DFT results

compound & symmetry & system & functional & result \\
\hline
aktashite (Cu6Hg3As4S12) & - & -3% uniaxial strain along [0001] & GGA-PBEsol & effective mass of electrons 0.09 m_e \\
monoclinic barium lanthanum niobium oxide Ba2LaNbO6 & #12 & -1% biaxial strain in the (100) plane & HSE06@PBE & calculated band gap E_g 5.1 eV \\
monoclinic ZrSi5N8 & #6 & +3% biaxial strain in the (010) plane, other dimensions held & PET-OMAD-S (machine-learned potential) & strain energy per atom 30.12 meV per atom; half-trace of the in-plane stress tensor (compression negative) 13.31 GPa \\
orthorhombic Pb3S2Se & #71 & - & optB88-vdW & volume 29 A^3/atom \\